crystal	method	interband part of Im ε(ω) at a photon energy of 0.5 eV	interband part of Im ε(ω) at a photon energy of 0.75 eV	interband part of Im ε(ω) at a photon energy of 1 eV	interband part of Im ε(ω) at a photon energy of 1.25 eV	interband part of Im ε(ω) at a photon energy of 1.5 eV	interband part of Im ε(ω) at a photon energy of 2 eV
Th2Zn17-type Sm2Zn17	r2SCAN	81	60	44	31	29	29